Calculated properties

According to r2SCAN+rVV10, In16BAs15 (space group I-43m) has a shear modulus G of 23 GPa and an E-modulus of 62 GPa. According to r2SCAN, CaIr2GaGe (calcium iridium gallium germanide) (space group P4/nmm, no. 129) has a shear modulus G of 48 GPa and an E-modulus of 130 GPa.